Simulation summary

selenium dioxide [Pmc2₁, orthorhombic], Al substituting for Se (site 2 of 2), 1 in every 8 substituted by PBEsol+D3 -> total spin magnetic moment of the cell 1 μ_B, max. atomic spin moment m_s 0.739 μ_B
zinc-blende HgSe [F-43m], Re substituting for Hg, 1 in 16 by r²SCANh (remark: doubtful) -> total spin magnetic moment of the cell 1 μ_B, max. atomic spin moment m_s 0.760 μ_B
Cu₂YO₄ [I4₁/a, tetragonal], Gd substituting for Y, 1 in every 4 substituted by HISS -> total spin magnetic moment of the cell 11 μ_B, max. atomic spin moment m_s 6.955 μ_B
copper selenate [C2/c, monoclinic], Nb substituting for Se, 1 in every 6 substituted by r²SCAN+D3(BJ)-ATM -> total spin magnetic moment of the cell 5 μ_B, max. atomic spin moment m_s 0.694 μ_B